First-principles data

- Heusler InAu₂Y (space group Fm-3m, No. 225): r2SCAN shear elastic modulus 22.5 GPa, modulus of elasticity 62.9 GPa, lateral contraction ratio ν 0.40, density ρ 11.8 g cm⁻³, bulk modulus of elasticity 101 GPa, universal elastic anisotropy index 1.1
- TlTe (space group I4/mcm): HSE06 computed band gap with SOC 0.00 eV